GaIn₂AsSb₂ (space group C2/m, no. 12) (C2 order with 50% unlike pairs) was studied in TPSS, where its near-Fermi-level density of states (DOS, window half-width ≈ 0.4 eV) equals 0.499 states/eV per atom.